DFT results

At the r²SCAN+rVV10 level, Pb2Bi2Se5 in P-3m1, trigonal shows a phonon cutoff frequency of 174 cm-1, a mean vibrational frequency of 95 cm-1, a Debye temperature from the mean lattice vibrational frequency of 181 K, a maximum phonon gap width Δω_max of 0 cm-1, a zero-point energy of 17.6 meV/atom and a heat capacity per unit mass at constant volume and 298 K of 0.179 J/(g K).
According to r²SCAN+U, CaVF6 in P-1 has a phonon cutoff frequency of 723 cm-1, an ωLO,max at Γ of 723 cm-1, a mean vibrational frequency of 283 cm-1, a Debye temperature from the mean lattice vibrational frequency of 543 K, a maximum phonon gap width Δω_max of 71 cm-1 and a zero-point energy of 52.7 meV/atom.
According to r²SCAN, SrGa2S4 in I422, tetragonal has a phonon cutoff frequency of 402 cm-1, a mean vibrational frequency of 207 cm-1, a Debye temperature from the mean lattice vibrational frequency of 396 K, a maximum phonon gap width Δω_max of 61 cm-1, a zero-point energy of 38.4 meV/atom and a heat capacity per unit mass at constant volume and 298 K of 0.444 J/(g K).
At the r²SCAN level, 3R-CuInO2 shows a phonon cutoff frequency of 723 cm-1, an ωLO,max at Γ of 715 cm-1, a mean vibrational frequency of 311 cm-1, a Debye temperature from the mean lattice vibrational frequency of 598 K, a maximum phonon gap width Δω_max of 101 cm-1 and a zero-point energy of 57.9 meV/atom.
At the r²SCAN+U level, CrZrSbO6 in P42nm shows a phonon cutoff frequency of 793 cm-1, a mean vibrational frequency of 395 cm-1, a Debye temperature from the mean lattice vibrational frequency of 757 K, a maximum phonon gap width Δω_max of 29 cm-1, a zero-point energy of 73.4 meV/atom and a heat capacity per unit mass at constant volume and 298 K of 0.455 J/(g K).
At the r²SCAN level, Ag2PO3F in C2/c, monoclinic shows a phonon cutoff frequency of 1148 cm-1, an ωLO,max at Γ of 1147 cm-1, a mean vibrational frequency of 360 cm-1, a Debye temperature from the mean lattice vibrational frequency of 690 K, a maximum phonon gap width Δω_max of 227 cm-1 and a zero-point energy of 66.9 meV/atom.
According to r²SCAN, Sr2ZnRuO6 in C2/m (remark: has imaginary modes; may be too low, without LO-TO splitting) has a phonon cutoff frequency of 749 cm-1.
At the r²SCAN+rVV10 level, ordered Rb1.5K0.5S in P-4m2, tetragonal shows a phonon cutoff frequency of 220 cm-1, an ωLO,max at Γ of 220 cm-1, a mean vibrational frequency of 106 cm-1, a Debye temperature from the mean lattice vibrational frequency of 204 K, a maximum phonon gap width Δω_max of 22 cm-1 and a zero-point energy of 19.8 meV/atom.